Compound	System	Theory	Remark	Result
sapphire (Al2O3)	Ge_Al–H_i center, charge +1, spin 1/2, about C1 symmetry, nucleus: O with 3 Al at 1.85 to 1.96 Å and 1 Ge at 2.14 Å, 2.14 Å from the atom with the most spin	r2SCAN on HSE06 geometries	this charge is never the stable one; in a test radical the isotropic part was over 25% off the all-electron value	isotropic ¹⁷O HFCC -72.3 MHz; anisotropic ¹⁷O hyperfine coupling constant b (A∥ = a + 2b) -14.2 MHz
H interstitial in amorphous In-Ga-Zn-O (In:Ga:Zn = 1:2:1)	171-atom sample no. 5	r2SCAN + transition-state theory	a learned potential made the glass; not checked against measurements	proton/deuteron diffusivity ratio (100 °C) 2.6; proton/deuteron diffusivity ratio (200 °C) 2.2; proton/deuteron diffusivity ratio (300 °C) 2.0; proton/deuteron diffusivity ratio (400 °C) 1.8
bare Ru(0001)	reaction tBuCOOH → C5H9O2* + H* (by C-H scission; tBuCOOH = pivalic acid), 1.01 nm² cell, gas at 10 Pa	transition-state theory on rev-vdW-DF2//r2SCAN+rVV10	this method missed its lab check on sticking probabilities; with estimated vibrations	log10 of the first-order rate constant for reaction of the adsorbed species, in s⁻¹, at 250 °C 5.2
freestanding (100)-oriented HfO2 thin film 12 cation layers thick, cut from the ferroelectric orthorhombic Pca2_1 phase	polar axis c, bare	one-shot HSE06 on r2SCAN+rVV10 orbitals and geometries	not checked against measurements; the k-mesh can miss a band edge	bulk-referenced electron affinity (average of the two surfaces) 2.55 eV
MoSe2 (5 layers, AbA BcB CaC AbA BcB stacking order)	sites lettered from the bottom, anions in capitals	DFT-LDA	not checked against measurements	change in average atomic-site electrostatic potential from layer 1 to layer 2 (numbered from the bottom up) -53.7 mV; change in average atomic-site electrostatic potential from layer 2 to layer 3 (numbered from the bottom up) -68.7 mV; change in average atomic-site electrostatic potential from layer 3 to layer 4 (numbered from the bottom up) -68.5 mV; change in average atomic-site electrostatic potential from layer 4 to layer 5 (numbered from the bottom up) -81.3 mV
Ru at the coincidence interface of Cu(111) with bcc Ta(110)	one solute atom per 0.78 nm², matched at 14:10 surface cells, rotated by 10.2°, Ta strained by 3.1% and -2.7%	r²SCAN	not checked against measurements; an idealized interface, with no sites tried inside the Ta; the conductor would break within itself first	surface segregation energy of the solute at the Ta fracture surface relative to a substitutional site in bulk Cu (negative = favorable) -1.26 eV
reaction RuH2(PF3)4(g) + SiH3CH3(g) → RuSi(s) + 4 PF3(g) + 2 H2(g) + CH4(g)	-	rev-vdW-DF2	this method missed its lab check, putting depositions too far uphill	reaction energy without zero-point or thermal corrections 0.49 eV; Gibbs free energy of reaction at 200 °C and 1 bar partial pressure of each gas -3.10 eV; Gibbs free energy of reaction at 300 °C and 1 bar partial pressure of each gas -3.79 eV; Gibbs free energy of reaction at 400 °C and 1 bar partial pressure of each gas -4.47 eV
wurtzite ZnO with Cd on 25% of the cation sites	(0001) film at -2% biaxial strain, one quasi-random Zn36Cd12O48 cell	r²SCAN	not checked against measurements	longitudinal bulk acoustic wave velocity along the c axis, open circuit 6.19 km s⁻¹
germanium incorporated at one Al lattice site 5.3 Å beneath the Al3Ta(110) surface (Al-terminated)	-	r2SCAN+rVV10 on rescaled rev-vdW-DF2 geometries	the same calculation in rev-vdW-DF2 missed its lab check on pure metals	substitution energy E_sub (Ge on the Al site, elemental solid reference states) 0.58 eV
the gas-phase reaction [TaH5]2 → 2 TaH5	-	CCSD(T)//PBE0-D3(BJ)	not checked against measurements	heat of dissociation at 298 K 308.1 kJ mol⁻¹
beta-N4Si3	Y_Si defect, net spin 2 μB at charge +1 and 1 μB at charge 0	HSE	it has rearranged away from the named sites	generalised configuration coordinate offset ΔQ between the +1 and 0 charge states 1.37 amu^½ Å; maximum atomic displacement between charge states +1 and 0 0.16 Å
the gas-phase dissociative electron attachment e⁻ + SeOF4 → SeOF3⁻ + F	-	PBE0-D3(BJ)//ωB97X-D3(BJ)	not checked against measurements	thermochemical onset at 0 K -2.07 eV
anatase-phase TiO2 with 2 Ti replaced by Sb and 2 O replaced by N in a cell of 8 formula units	lowest arrangement found, stress-free, space group Pmm2, the ideal anatase cell's axes a ≤ b	r2SCAN+rVV10	not checked against measurements; functionals disagree on whether it's polar; the cell is polar, so this may be a frozen ferroelectric's response; includes local shifts around the defects	ionic polarization calculated from formal charges 8.1 μC/cm²
GaN	interstitial B diffusion, path: the lowest for long-range travel within one plane, charge +3	r²SCAN	not checked against measurements	E_mig 1.23 eV
protolytic elimination of HBr from BBr3 + HI to form BBr2I in the gas phase	-	transition-state theory with Eckart tunneling on r2SCAN-D4//ωB97X-D3(BJ)	the same calculation in ωB97M-V missed its lab check on rates	log₁₀ of the rate coefficient in cm³ molecule⁻¹ s⁻¹ at 100 °C in the high-pressure limit -23.5; log₁₀ of the rate coefficient in cm³ molecule⁻¹ s⁻¹ at 200 °C in the high-pressure limit -21.3; log₁₀ of the rate coefficient in cm³ molecule⁻¹ s⁻¹ at 300 °C in the high-pressure limit -19.8; log₁₀ of the rate coefficient in cm³ molecule⁻¹ s⁻¹ at 400 °C in the high-pressure limit -18.7
reaction Si(CH3)(N(C(CH3)(NCH3))(CH3))* → Me-amd* + SiCH3* on Ni(111)	Me-amd: N,N'-dimethylacetamidinate	optB88-vdW//rev-vdW-DF2	not checked against measurements	reaction energy relative to isolated adsorbed species, without coadsorbate interactions -0.08 eV
rearranged hydroxyl-terminated (OH) hexagonal La2O3(0001) slab after HF adsorption at 6.7 molecules nm⁻²	1.20 nm² cell	r2SCAN+rVV10	a rebuilt layer, which a real surface needn't reach; from a provisional projection	mean ICOHP in the starting surface of the lanthanum–oxygen back bonds that remain intact, surface La subsequently bonded to 1 added F -3.40 eV; avg. ICOHP (La–O back bonds, intact), after modification, surface La bound to 1 added F -2.84 eV
bare W(110) surface	Mo(CO)6 adsorbed on a full inhibitor layer of butyltrihydroxysilane (bound by Si(nBu)(OH)3 → SiC4H11O3* + ½ H2; 5.4 per nm²), less one molecule per cell,, 1.48 nm² cell	r2SCAN+rVV10	not checked against measurements; the reference layer relaxed to a lower form	molecular adsorption energy (negative if bound) -0.60 eV
NH2/H-terminated Si(100)-(2×1) (one of each per dimer, all NH2 on the same side of the dimer row)	band of the rock of NH2 bonded to Si (4 modes per cell) at the reacting site before the step N-H* + HfCl4 → N-HfCl3* + HCl, 1.2 nm² cell	r2SCAN+rVV10	-	lowest harmonic frequency in the band 859 1/cm; maximum harmonic wavenumber among the band's modes 874 1/cm
an isolated pair of neutral Ni and Bi atoms	lowest electronic state found, head-on collision, by centre-of-mass energy	scalar-relativistic MP2	not checked against measurements; lacks spin-orbit coupling, which matters here	minimum internuclear distance at a collision energy of 30 eV 1.393 Å; minimum internuclear distance at a collision energy of 100 eV 1.144 Å; minimum internuclear distance at a collision energy of 300 eV 0.908 Å
interstitial C at the coincidence interface of tetragonal WSi2(110) with Ti-terminated TiN(111)	one solute atom per 0.71 nm², matched at 4:9 surface cells, rotated by 0.2°, TiN strained by 1.2% and 0.4%	r²SCAN	not checked against measurements; an idealized interface, with no sites tried inside the TiN	interstitial segregation energy from bulk WSi2 at the lowest-energy segregation site (negative if exothermic) -3.90 eV
gas-phase dissociative electron attachment e⁻ + SiH3(CH2tBu) → SiH3 + CH2tBu⁻	-	PBE0-D3(BJ)//ωB97X-D3(BJ)	not checked against measurements	thermochemical onset at 0 K 3.51 eV
gas-phase reaction In(hfac) + H2O → In(OH) + Hhfac	hfac: hexafluoroacetylacetonato	CCSD(T)//PBE0-D3(BJ)	not checked against measurements	reaction enthalpy ΔHr at T = 298 K 97.3 kJ mol⁻¹
Σ19 (331)[1-10] symmetric tilt grain boundary in rock-salt HfN	-	GGA-PBEsol	not checked against measurements	work of separation (W_sep) 3.54 J/m^2